Computed values

DFT-PBEsol predicts that BaFe2HfO6 in R3, rhombohedral has an atomic volume of 12.1 A^3/atom.